DFT results

| crystal | method | remark | low-frequency dielectric constant |
|---|---|---|---|
| glassy Ta2O5-TiO2-SiO2 (26.8 mol% TiO2 and 15.7 mol% SiO2, balance Ta2O5) | r2SCAN | a learned potential made the glass | 18.1 |